compound	symmetry	system	method	remark	result
Mo₂RhNi	Pmmm	-	DFT (r2SCAN)	-	heat of formation -0.07 eV per atom
LiLuPdSn	F-43m	-	DFT (LDA)	-	heat of formation -0.86 eV per atom
Sr₂Sn₃O₈	C2/m	-	B3LYP	-	calculated electronic band gap 4.23 eV
BaSnSeTe	Pmm2	-	DFT (r2SCAN)	-	electron effective mass 0.43 mₑ
Rb₂MoOBr₅	I4mm	keeping the Cs₂MoOBr₅ lattice	DFT (r2SCAN)	without LO-TO splitting	highest Γ-point phonon frequency 980 cm⁻¹
LiCuInAlTe₄	I-4	+2% uniaxial deformation along [110]	hybrid DFT (HSE06)	-	calculated lowest direct bandgap 2.066 eV
ordered MgSi₀.₅Ge₀.₅O₃	C2/m	-	DFT (PBEsol)	-	heat of formation -2.39 eV per atom
AuAlS₂	I-42d	-	DFT (LDA)	-	electron effective mass 0.16 mₑ